Simulation summary

Within r²SCAN, V₂Mo₃ (011̄5) (#166) is found to have an E_vac − EF of 4.62 eV.

NaSc₂S₃ (011̄3) (#164) was studied in r2SCAN+rVV10, where its E_vac − EF equals 2.76 eV.

Within r²SCAN, CaAu₅ (100) (#216) is found to have an E_vac − EF of 4.72 eV.

Within r2SCAN+rVV10, Sc₂SnSbTe₂ (110) (#115) is found to have an E_vac − EF of 4.49 eV.